Calculated properties

Q: What does HSE06 give for Cs2CdF4 [I4/mmm]?
A: The theoretical band gap is 6.12 eV.

Task: estimate the r2SCAN result for RbBaPdF6 [Imma].
Answer: theoretical band gap 1.49 eV

Task: estimate the HSE06 result for SrCu2GeS4 [I-42m].
Answer: theoretical band gap 1.97 eV
When SrCu2GeS4 (trigonal) is measured, the band gap is 2.8 eV.

Task: estimate the HSE06 result for HfNiBi [Pmma].
Answer: theoretical band gap 0.00 eV

Q: What does r2SCAN give for TaCrNi14 [P4/mmm]?
A: The theoretical band gap is 0.00 eV.

Q: What does r2SCAN give for VRu2Rh8 [C2/m]?
A: The theoretical band gap is 0.00 eV.

Q: What does r2SCAN give for Ba3Au3Sn [C2/m]?
A: The theoretical band gap is 0.00 eV.

Q: What does r²SCAN+rVV10 give for Li2AgAsI6 [R3]?
A: The theoretical band gap is 1.86 eV.

Task: estimate the r²SCAN+rVV10 result for C17H14N2O3 [P-1].
Answer: theoretical band gap 2.16 eV

Q: What does HSE06 give for Fe2VSe4 [Cm]?
A: The theoretical band gap is 0.74 eV.

Task: estimate the r²SCAN+rVV10 result for KAgCl2 [P21/c].
Answer: theoretical band gap 2.67 eV

Q: What does GW (G0W0 from r²SCAN) give for Ag2SO3 [P21/c]?
A: The theoretical band gap is 3.87 eV.
As measured, it has an optical gap of 3.31 eV (powder, UV-vis diffuse reflectance).